{"compound": "BF2* → BF* + F* on Rh(211)", "method": "harmonic transition-state theory on RPBE//rev-vdW-DF2", "200 °C forward rate constant, log10(k/s⁻¹)": 3.0, "300 °C forward rate constant, log10(k/s⁻¹)": 4.7, "400 °C forward rate constant, log10(k/s⁻¹)": 5.9, "log₁₀(k_−1/s⁻¹), reverse step, per site with θ = 1 for each reacting adsorbate, T = 300 °C": 4.0}
{"compound": "dissociation of adsorbed SiFN(CH3)2 into adsorbed SiN(CH3)2 and adsorbed F on the Si-terminated (021) surface of C49-TiSi2 (indexed with a < c < b)", "method": "harmonic transition-state theory on RPBE//rev-vdW-DF2", "200 °C forward rate constant, log10(k/s⁻¹)": 7.3, "300 °C forward rate constant, log10(k/s⁻¹)": 8.5, "400 °C forward rate constant, log10(k/s⁻¹)": 9.4, "log₁₀(k_−1/s⁻¹), reverse step, per site with θ = 1 for each reacting adsorbate, T = 300 °C": 4.9}
{"compound": "dissociation of adsorbed Si2 into 2 adsorbed Si atoms on Mo(110)", "method": "harmonic transition-state theory on rev-vdW-DF2", "remark": "this method missed its lab check on barriers; the saddle is mainly another motion than the bond's breaking", "200 °C forward rate constant, log10(k/s⁻¹)": 5.4, "300 °C forward rate constant, log10(k/s⁻¹)": 6.7, "400 °C forward rate constant, log10(k/s⁻¹)": 7.6, "log₁₀(k_−1/s⁻¹), reverse step, per site with θ = 1 for each reacting adsorbate, T = 300 °C": 7.3}
{"compound": "CH2C(O)O* → CHC(O)O* + H* on Ir(211)", "method": "harmonic transition-state theory on r2SCAN+rVV10//rev-vdW-DF2", "remark": "the same calculation in rev-vdW-DF2 missed its lab check on barriers", "200 °C forward rate constant, log10(k/s⁻¹)": 7.2, "300 °C forward rate constant, log10(k/s⁻¹)": 8.4, "400 °C forward rate constant, log10(k/s⁻¹)": 9.2, "log₁₀(k_−1/s⁻¹), reverse step, per site with θ = 1 for each reacting adsorbate, T = 300 °C": 4.5}
{"compound": "dissociation AlH* → Al* + H* on Al/Ni-terminated NiAl(110)", "method": "harmonic transition-state theory on optB88-vdW//rev-vdW-DF2", "remark": "the same calculation in rev-vdW-DF2 missed its lab check on barriers", "200 °C forward rate constant, log10(k/s⁻¹)": 6.7, "300 °C forward rate constant, log10(k/s⁻¹)": 7.8, "400 °C forward rate constant, log10(k/s⁻¹)": 8.6, "log₁₀(k_−1/s⁻¹), reverse step, per site with θ = 1 for each reacting adsorbate, T = 300 °C": 11.0}
{"compound": "the reaction cyclo[CCHCH(O)CHCHCH]* → CHCCHCHCHCHO* on Ru(0001)", "method": "harmonic transition-state theory on r2SCAN+rVV10//rev-vdW-DF2", "remark": "the same calculation in rev-vdW-DF2 missed its lab check on barriers", "200 °C forward rate constant, log10(k/s⁻¹)": 4.9, "300 °C forward rate constant, log10(k/s⁻¹)": 6.4, "400 °C forward rate constant, log10(k/s⁻¹)": 7.6, "log10(k_−1/s⁻¹), reverse step, T = 300 °C": -1.9}
{"compound": "step in which adsorbed W(CH3) and adsorbed O react to give adsorbed W(CH2) and adsorbed OH on W(110)", "method": "harmonic transition-state theory on r2SCAN+rVV10//rev-vdW-DF2", "remark": "the same calculation in rev-vdW-DF2 missed its lab check on barriers", "log10 of the forward rate constant in s⁻¹ at 200 °C, per site at unit coverages": -3.2, "log10 of the forward rate constant in s⁻¹ at 300 °C, per site at unit coverages": -0.7, "log10 of the forward rate constant in s⁻¹ at 400 °C, per site at unit coverages": 1.1, "log₁₀(k_−1/s⁻¹), reverse step, per site with θ = 1 for each reacting adsorbate, T = 300 °C": 8.2}
{"compound": "reaction ScCp2* + AlH3Cl* → ScHCp2* + AlH2Cl* on Al/Sc-terminated Al3Sc(111)", "method": "harmonic transition-state theory on RPBE//rev-vdW-DF2", "remark": "only an estimate, as no saddle converged", "log10 of the forward rate constant in s⁻¹ at 200 °C, per site at unit coverages": 10.6, "log10 of the forward rate constant in s⁻¹ at 300 °C, per site at unit coverages": 10.9, "log10 of the forward rate constant in s⁻¹ at 400 °C, per site at unit coverages": 11.1, "log₁₀(k_−1/s⁻¹), reverse step, per site with θ = 1 for each reacting adsorbate, T = 300 °C": 7.9}
{"compound": "reaction Ti(CH3CH(CH2)CH3)(N(CH3)2)2Cl* → Ti(N(CH3)2)2Cl* + CH3CH(CH2)CH3* on Al-terminated γ-TiAl(110)", "method": "harmonic transition-state theory on RPBE//rev-vdW-DF2", "remark": "may include the slab's own magnetism; the program warned about an electronic state", "200 °C forward rate constant, log10(k/s⁻¹)": 10.5, "300 °C forward rate constant, log10(k/s⁻¹)": 11.1, "400 °C forward rate constant, log10(k/s⁻¹)": 11.4, "log₁₀(k_−1/s⁻¹), reverse step, per site with θ = 1 for each reacting adsorbate, T = 300 °C": 1.3}
{"compound": "surface reaction I2* → 2 I* over the Si-terminated (111) plane of CoSi2", "method": "harmonic transition-state theory on rev-vdW-DF2", "remark": "this method missed its lab check on barriers; the path may rise further; only an estimate, as no saddle converged", "200 °C forward rate constant, log10(k/s⁻¹)": 12.2, "300 °C forward rate constant, log10(k/s⁻¹)": 12.2, "400 °C forward rate constant, log10(k/s⁻¹)": 12.2, "log₁₀(k_−1/s⁻¹), reverse step, per site with θ = 1 for each reacting adsorbate, T = 300 °C": -2.6, "log10 of the fraction of gas-phase collisions with the surface that lead to reaction at 300 °C": 0.0}
{"compound": "TaCl* + CH3* formation from Ta(CH3)Cl* on the (10-11) plane of ε-TaN with a terminating N layer", "method": "harmonic transition-state theory on optB88-vdW//rev-vdW-DF2", "remark": "the same calculation in rev-vdW-DF2 missed its lab check on barriers", "200 °C forward rate constant, log10(k/s⁻¹)": 7.1, "300 °C forward rate constant, log10(k/s⁻¹)": 8.2, "400 °C forward rate constant, log10(k/s⁻¹)": 8.9, "log₁₀(k_−1/s⁻¹), reverse step, per site with θ = 1 for each reacting adsorbate, T = 300 °C": 7.3}
{"compound": "dissociation of adsorbed SiI2N(CH3)2 into adsorbed N(CH3)2 and SiI2 on the Si-terminated Mo3Si(110) surface", "method": "harmonic transition-state theory on optB88-vdW//rev-vdW-DF2", "remark": "the same calculation in rev-vdW-DF2 missed its lab check on barriers", "200 °C forward rate constant, log10(k/s⁻¹)": 3.5, "300 °C forward rate constant, log10(k/s⁻¹)": 4.9, "400 °C forward rate constant, log10(k/s⁻¹)": 5.9, "log₁₀(k_−1/s⁻¹), reverse step, per site with θ = 1 for each reacting adsorbate, T = 300 °C": 7.7}
{"compound": "reaction Ni(cyclo[CCHCHCHCH])(Cp)* → Ni(Cp)* + cyclo[CCHCHCHCH]* on Si-terminated NiSi2(111)", "method": "harmonic transition-state theory on optB88-vdW//rev-vdW-DF2", "remark": "the same calculation in rev-vdW-DF2 missed its lab check on barriers", "200 °C forward rate constant, log10(k/s⁻¹)": 9.5, "300 °C forward rate constant, log10(k/s⁻¹)": 10.0, "400 °C forward rate constant, log10(k/s⁻¹)": 10.3, "log₁₀(k_−1/s⁻¹), reverse step, per site with θ = 1 for each reacting adsorbate, T = 300 °C": 5.4}
{"compound": "the reaction C2* → 2 C* on Si-terminated NbSi2(10-12)", "method": "harmonic transition-state theory on optB88-vdW//rev-vdW-DF2", "remark": "the same calculation in rev-vdW-DF2 missed its lab check on barriers; the saddle has no imaginary mode on a rigid slab", "200 °C forward rate constant, log10(k/s⁻¹)": -1.0, "300 °C forward rate constant, log10(k/s⁻¹)": 1.4, "400 °C forward rate constant, log10(k/s⁻¹)": 3.1, "log₁₀(k_−1/s⁻¹), reverse step, per site with θ = 1 for each reacting adsorbate, T = 300 °C": 3.1}
{"compound": "splitting of chemisorbed SiH3N(CH3)2 into adsorbed SiH2N(CH3)2 and a hydrogen adatom on Si-terminated MoSi2(112) with the tetragonal structure", "method": "harmonic transition-state theory on optB88-vdW//rev-vdW-DF2", "remark": "the same calculation in rev-vdW-DF2 missed its lab check on barriers; the saddle has no imaginary mode on a rigid slab", "200 °C forward rate constant, log10(k/s⁻¹)": 7.5, "300 °C forward rate constant, log10(k/s⁻¹)": 8.2, "400 °C forward rate constant, log10(k/s⁻¹)": 8.7, "log₁₀(k_−1/s⁻¹), reverse step, per site with θ = 1 for each reacting adsorbate, T = 300 °C": 0.8, "log10 of the fraction of gas-phase collisions with the surface that lead to reaction at 300 °C": 0.0}
{"compound": "the reaction HF* → F* + H* on Al/Co-terminated CoAl(110)", "method": "harmonic transition-state theory on rev-vdW-DF2", "remark": "this method missed its lab check on barriers", "200 °C forward rate constant, log10(k/s⁻¹)": 11.6, "300 °C forward rate constant, log10(k/s⁻¹)": 11.6, "400 °C forward rate constant, log10(k/s⁻¹)": 11.6, "log₁₀(k_−1/s⁻¹), reverse step, per site with θ = 1 for each reacting adsorbate, T = 300 °C": 0.5, "log10 of the fraction of gas-phase collisions with the surface that lead to reaction at 300 °C": -0.4}
{"compound": "the reaction AlH(CH3)2* + TiI4* → AlH(CH3)2I* + TiI3* on Al-terminated Al3Ti(110)", "method": "harmonic transition-state theory on r2SCAN+rVV10//rev-vdW-DF2", "remark": "the same calculation in rev-vdW-DF2 missed its lab check on barriers; may include the slab's own magnetism", "log10 of the forward rate constant in s⁻¹ at 200 °C, per site at unit coverages": 11.3, "log10 of the forward rate constant in s⁻¹ at 300 °C, per site at unit coverages": 11.6, "log10 of the forward rate constant in s⁻¹ at 400 °C, per site at unit coverages": 11.8}
{"compound": "the reaction CH3NCH2* → CH3NCH* + H* on Co/Si-terminated CoSi(100)", "method": "harmonic transition-state theory on RPBE//rev-vdW-DF2", "200 °C forward rate constant, log10(k/s⁻¹)": 9.1, "300 °C forward rate constant, log10(k/s⁻¹)": 9.9, "400 °C forward rate constant, log10(k/s⁻¹)": 10.5, "log₁₀(k_−1/s⁻¹), reverse step, per site with θ = 1 for each reacting adsorbate, T = 300 °C": 9.6, "log10 of the fraction of gas-phase collisions with the surface that lead to reaction at 300 °C": -1.0}
{"compound": "the reaction vtms* → Si(CH3)2(CHCH2)* + CH3* on Cu(111)", "system": "vtms: vinyltrimethylsilane, SiC5H12", "method": "harmonic transition-state theory on optB88-vdW//rev-vdW-DF2", "remark": "the same calculation in rev-vdW-DF2 missed its lab check on barriers", "200 °C forward rate constant, log10(k/s⁻¹)": -4.2, "300 °C forward rate constant, log10(k/s⁻¹)": -1.4, "400 °C forward rate constant, log10(k/s⁻¹)": 0.6, "log₁₀(k_−1/s⁻¹), reverse step, per site with θ = 1 for each reacting adsorbate, T = 300 °C": 2.6, "log10 of the fraction of gas-phase collisions with the surface that lead to reaction at 300 °C": -13.2}
{"compound": "the reaction C2H5* → CH3CH* + H* on N/Ti-terminated TiN(100)", "method": "harmonic transition-state theory on rev-vdW-DF2", "remark": "this method missed its lab check on barriers", "200 °C forward rate constant, log10(k/s⁻¹)": -6.4, "300 °C forward rate constant, log10(k/s⁻¹)": -3.2, "400 °C forward rate constant, log10(k/s⁻¹)": -0.9, "log₁₀(k_−1/s⁻¹), reverse step, per site with θ = 1 for each reacting adsorbate, T = 300 °C": 8.8}
{"compound": "the reaction CHNH2* → CHNH* + H* on Si-terminated HfSi(210) (axes b < c < a)", "method": "harmonic transition-state theory on RPBE//rev-vdW-DF2", "200 °C forward rate constant, log10(k/s⁻¹)": -0.3, "300 °C forward rate constant, log10(k/s⁻¹)": 2.1, "400 °C forward rate constant, log10(k/s⁻¹)": 3.8, "log₁₀(k_−1/s⁻¹), reverse step, per site with θ = 1 for each reacting adsorbate, T = 300 °C": 3.9}
{"compound": "breakdown of Ir(PF3)3 already adsorbed on Al/Ir-terminated IrAl(110) into Ir(PF3)2* and PF3*", "method": "harmonic transition-state theory on r2SCAN+rVV10//rev-vdW-DF2", "remark": "the same calculation in rev-vdW-DF2 missed its lab check on barriers; a lower path, on which other bonds change too, may exist", "200 °C forward rate constant, log10(k/s⁻¹)": 3.3, "300 °C forward rate constant, log10(k/s⁻¹)": 5.2, "400 °C forward rate constant, log10(k/s⁻¹)": 6.5, "log₁₀(k_−1/s⁻¹), reverse step, per site with θ = 1 for each reacting adsorbate, T = 300 °C": -4.4}
{"compound": "loss of one H atom from adsorbed AlH(CH3)Br to the surface, forming Al(CH3)Br* and H*, on Al-terminated Al3Ta(110)", "method": "harmonic transition-state theory on RPBE//rev-vdW-DF2", "200 °C forward rate constant, log10(k/s⁻¹)": 7.3, "300 °C forward rate constant, log10(k/s⁻¹)": 8.4, "400 °C forward rate constant, log10(k/s⁻¹)": 9.3, "log10 of the fraction of gas-phase collisions with the surface that lead to reaction at 300 °C": 0.0}
{"compound": "the reaction CHCHCO* → CCHCO* + H* on Co(0001)", "method": "harmonic transition-state theory on optB88-vdW//rev-vdW-DF2", "remark": "the same calculation in rev-vdW-DF2 missed its lab check on barriers", "200 °C forward rate constant, log10(k/s⁻¹)": 8.1, "300 °C forward rate constant, log10(k/s⁻¹)": 9.0, "400 °C forward rate constant, log10(k/s⁻¹)": 9.6, "log₁₀(k_−1/s⁻¹), reverse step, per site with θ = 1 for each reacting adsorbate, T = 300 °C": 8.9}